DFT results

When HfCoIn (Cmcm) is calculated with DFT (r2SCAN), the shear modulus is 50.8 GPa, the elastic modulus (E) is 130 GPa, the transverse contraction ratio is 0.28, the density is 10.7 g/cc, the bulk modulus under hydrostatic loading is 99.4 GPa and the elastic anisotropy index Aᵁ is 0.24.
We ran r2SCAN+rVV10 on cesium promethium zirconium sulfide (Cs<sub>2</sub>Pm<sub>2</sub>ZrS<sub>6</sub>) (#12) (remark: 4f levels left out) and found that its hull distance is 25 meV per atom and its density is 4.10 g/cc.
When PbGe(PO4)2 (C2/c) is calculated with r2SCAN shifted to the HSE06 gap+SOC, the RI (long-wavelength limit) is 1.79, the high-frequency dielectric constant is 3.20, the index of refraction at 589 nm is 1.81, the birefringence in the long-wavelength limit is 0.032, the Δn at 589 nm is 0.033 and the Abbe value is 45.
When the La-Zr-Ag compound LaZr<sub>2</sub>Ag (#99) is calculated with DFT (r2SCAN), the σ<sub>abs</sub>/V for a small spherical nanoparticle in water at λ = 400–700 nm is 17 μm²/μm³ and the σ<sub>abs</sub>/V for a small spherical nanoparticle in water at λ = 700–1350 nm is 3.7 μm²/μm³.
We ran r2SCAN+U on copper magnesium zinc oxide (CuMg<sub>30</sub>ZnO<sub>32</sub>) (#123) and found that its volume per atom is 9 Å³/atom.
When potassium silver chromium oxide (KAgCrO<sub>4</sub>) (#11) is calculated with hybrid DFT (HSE06), the calculated lowest direct bandgap is 3.32 eV and the calculated E<sub>g</sub> (with SOC) is 3.04 eV.
We ran r2SCAN+SOC on MoO<sub>2</sub>(HPO<sub>4</sub>)·H<sub>2</sub>O (#11) and found that its valence-band spin-splitting energy is 0.00 meV, its α (VB spin splitting) is 0.00 eV Å, its SOC-induced conduction-band spin splitting is 0.00 meV and its coefficient α of the linear-in-k spin splitting in the conduction band is 0.00 eV Å.
We ran DFT (r2SCAN) on lanthanum copper rhodium oxide (La<sub>2</sub>CuRhO<sub>6</sub>) (#148) and found that its elastic tensor component C<sub>15</sub> is 11.4 GPa.
When Sc2Si (P-62m) is calculated with DFT (r2SCAN), the elastic tensor component C<sub>11</sub> is 163 GPa, the elastic tensor component C<sub>12</sub> is 48.6 GPa, the elastic tensor component C<sub>13</sub> is 60.5 GPa, the elastic tensor component C<sub>33</sub> is 114 GPa and the elastic tensor component C<sub>44</sub> is 63.1 GPa.
We ran hybrid DFT (HSE06) on DyCu3S3 (R-3) (remark: 4f levels left out) and found that its calculated lowest direct bandgap is 2.50 eV. When DyCu3S3 (trigonal, P-3) is measured, the band gap is 1.6 eV (conductivity).
When palladium platinum copper germanide (PdPtCuGe) (#216) is calculated with DFT (r2SCAN), the interband ε<sub>2</sub> at 0.5 eV is 91, the interband ε<sub>2</sub> at 0.75 eV is 21, the interband ε<sub>2</sub> at 1 eV is 8.2, the interband ε<sub>2</sub> at 1.25 eV is 5.5, the interband ε<sub>2</sub> at 1.5 eV is 6.4 and the interband ε<sub>2</sub> at 2 eV is 9.1.
When barium aluminum uranium oxide (BaAlUO<sub>5</sub>) (#15) is calculated with r2SCAN+U, the formation energy from the elements is -3.4 eV atom⁻¹.
When K3AsS4 (Pnma) is calculated with r2SCAN+rVV10, the elastic tensor component C<sub>44</sub> is 11.1 GPa, the elastic tensor component C<sub>55</sub> is 9.8 GPa and the elastic tensor component C<sub>66</sub> is 16.2 GPa.
We ran DFT (r2SCAN) on lanthanum scandium tin carbide (La<sub>2</sub>ScSnC) (#123) and found that its average partial charge on lanthanum by Bader partitioning is 1.37 e, its average partial charge on scandium by Bader partitioning is 1.46 e, its average partial charge on tin by Bader partitioning is -2.01 e and its average partial charge on carbon by Bader partitioning is -2.18 e.
We ran r2SCAN+rVV10 shifted to the HSE06 gap on C17H16O2 (P21) and found that its E<sub>onset</sub> (direct absorption, α = 1/μm) is 3.96 eV, its calculated absorption edge offset above E<sub>g</sub> is 0.03 eV, its E<sub>onset</sub> (direct absorption, α = 10/μm) is 4.60 eV, its direct absorption coefficient at 589 nm is 0.00 per μm and its η<sub>max</sub> of an ideal 0.5 μm thick solar cell (direct transitions only) is 0.0 %.
When yttrium silver nickel oxide (YAg<sub>3</sub>Ni<sub>4</sub>O<sub>12</sub>) (#204) is calculated with r2SCAN+U, the logarithmic derivative of the magnetic moment with respect to volume is 1.48 and the bulk modulus under hydrostatic loading is 195 GPa.